Calculated properties

Formula & Symmetry & System & Functional & Remark & Result \\
\hline
T′-lanthanum copper oxide & I4/mmm, tetragonal & +1% biaxial strain in the (110) plane & PET-MAD-S 1.6 (machine-learned potential) & - & energy relative to the unstrained cell 2.335 meV/atom; mean in-plane stress, positive in tension 2.614 GPa \\
Ag2AlBS4 & I-4 & -0.75% biaxial strain in the (001) plane & PBEsol & - & energy relative to the unstrained cell 0.558 meV/atom; mean in-plane stress, positive in tension -0.663 GPa \\
cubic AlB$_3$N$_4$ & P$\bar{4}$3m, cubic & +3% uniaxial strain along [111], other dimensions held & PBEsol & - & energy relative to the unstrained cell 12.71 meV/atom; uniaxial stress, positive in tension 19.17 GPa \\
orthorhombic titanium(IV) selenide (TiSe$_2$) & Pbcn, orthorhombic & -1.6% biaxial strain in the (001) plane & PET-OMAD-S (machine-learned potential) & - & energy relative to the unstrained cell 4.335 meV/atom; mean in-plane stress, positive in tension -2.151 GPa \\
ScSeF & C2/m & +0.75% biaxial strain in the (001) plane & r2SCAN+D3(BJ) & - & energy relative to the unstrained cell 0.803 meV/atom; mean in-plane stress, positive in tension 0.968 GPa \\
NiCu3In2 & P-3m1 & +2.4% biaxial strain in the (10-10) plane & MACE-MPA-0 (machine-learned potential) & - & energy relative to the unstrained cell 5.134 meV/atom; mean in-plane stress, positive in tension 2.408 GPa \\
orthorhombic Li$_3$Cl$_2$At & Imm2, orthorhombic & -2.4% biaxial strain in the (001) plane & r2SCAN & - & energy relative to the unstrained cell 1.577 meV/atom; mean in-plane stress, positive in tension -0.453 GPa \\
rhombohedral Sc$_2$InGaN$_4$ & R3m, rhombohedral & +2.4% uniaxial strain along [0001], other dimensions held & PET-OMAD-S (machine-learned potential) & - & energy relative to the unstrained cell 7.191 meV/atom; uniaxial stress, positive in tension 8.698 GPa \\
tetragonal In$_4$AsPBi$_2$ & I$\bar{4}$, tetragonal & +1.5% biaxial strain in the (001) plane & PET-MAD-S 1.6 (machine-learned potential) & - & energy relative to the unstrained cell 2.650 meV/atom; mean in-plane stress, positive in tension 0.866 GPa \\
monoclinic SrCaI$_4$ & P2/m, monoclinic & +1% biaxial strain in the (100) plane & rVV10 & - & energy relative to the unstrained cell 0.770 meV/atom; mean in-plane stress, positive in tension 0.287 GPa \\
HgTe & F-43m & -1% uniaxial strain along [110] & r2SCAN & - & energy relative to the unstrained cell 0.363 meV/atom; uniaxial stress, positive in tension -0.351 GPa \\
PtIn2 & Fm-3m & +2.4% biaxial strain in the (111) plane & r2SCAN & doubtful & energy relative to the unstrained cell 10.36 meV/atom \\